compound; symmetry; theory; result
K5GaSn2; P21/m; r2SCAN with spin–orbit coupling; "valence-band spin splitting 0.00 meV; valence-band spin-splitting constant 0.00 eV Å; magnitude of the conduction-band spin splitting 0.00 meV; spin-splitting parameter α of the conduction band 0.00 eV Å"
beta-Al₂Te₃; -; r2SCAN with spin–orbit coupling; "valence-band spin splitting 0.00 meV; valence-band spin-splitting constant 0.00 eV Å; magnitude of the conduction-band spin splitting 0.00 meV; spin-splitting parameter α of the conduction band 0.00 eV Å"
TlAuI₄O₁₂; C2; r2SCAN with spin–orbit coupling; "valence-band spin splitting 4 meV; valence-band spin-splitting constant 0.12 eV Å; magnitude of the conduction-band spin splitting 14 meV; spin-splitting parameter α of the conduction band 0.11 eV Å"
C15H13Cl2N3O5; Cc; r2SCAN with spin–orbit coupling; "valence-band spin splitting 0.00 meV; magnitude of the conduction-band spin splitting 0.00 meV"
ThSiO4; P21/c; r2SCAN with spin–orbit coupling; "valence-band spin splitting 0.00 meV; valence-band spin-splitting constant 0.00 eV Å; magnitude of the conduction-band spin splitting 0.00 meV; spin-splitting parameter α of the conduction band 0.00 eV Å"
BaLiKCl₄; P2₁/m; r2SCAN with spin–orbit coupling; "valence-band spin splitting 0.00 meV; valence-band spin-splitting constant 0.00 eV Å; magnitude of the conduction-band spin splitting 0.00 meV; spin-splitting parameter α of the conduction band 0.00 eV Å"
Bi₃SbSe₆; P2₁/m; r2SCAN with spin–orbit coupling; "valence-band spin splitting 0.00 meV; valence-band spin-splitting constant 0.00 eV Å; magnitude of the conduction-band spin splitting 0.00 meV; spin-splitting parameter α of the conduction band 0.00 eV Å"
Zn₂TlCs₂F₇; I4/mmm; r2SCAN with spin–orbit coupling; "valence-band spin splitting 0.00 meV; valence-band spin-splitting constant 0.00 eV Å; magnitude of the conduction-band spin splitting 0.00 meV; spin-splitting parameter α of the conduction band 0.00 eV Å"
C₄H₁₁GaN₂S₂; P2₁/c; r2SCAN with spin–orbit coupling; "valence-band spin splitting 0.00 meV; valence-band spin-splitting constant 0.00 eV Å; magnitude of the conduction-band spin splitting 0.00 meV; spin-splitting parameter α of the conduction band 0.00 eV Å"
ThAg₂Tl₂Te₄; C2/m; r2SCAN with spin–orbit coupling; "valence-band spin splitting 0.00 meV; valence-band spin-splitting constant 0.00 eV Å; magnitude of the conduction-band spin splitting 0.00 meV; spin-splitting parameter α of the conduction band 0.00 eV Å"
Rb2PoCl6; Fm-3m; r2SCAN with spin–orbit coupling; "valence-band spin splitting 0.00 meV; valence-band spin-splitting constant 0.00 eV Å; magnitude of the conduction-band spin splitting 0.00 meV; spin-splitting parameter α of the conduction band 0.00 eV Å"
soddyite (U₂SiO₈·2H₂O); -; r2SCAN with spin–orbit coupling; "valence-band spin splitting 0.00 meV; valence-band spin-splitting constant 0.00 eV Å; magnitude of the conduction-band spin splitting 0.00 meV; spin-splitting parameter α of the conduction band 0.00 eV Å"